Calculated properties

A free-standing 1.75 nm thick (100) film of CoSi (P213) (32 atomic layers, both faces Co/Si-terminated and cut 0.87 Å above the next Co/Si layer, with 5.2 O atoms/nm² adsorbed in an ordered layer on the top face, 300 K, current along the more conductive in-plane <100> axis) was studied in PBEsol on rescaled r2SCAN geometries (remark: not checked against measurements), where its G_ball/W (ΔE_F = -0.2 eV) equals 4.68 G₀/nm, its G_ball/W (ΔE_F = -0.1 eV) equals 3.85 G₀/nm, its G_ball/W (ΔE_F = +0.1 eV) equals 4.29 G₀/nm and its G_ball/W (ΔE_F = +0.2 eV) equals 4.11 G₀/nm.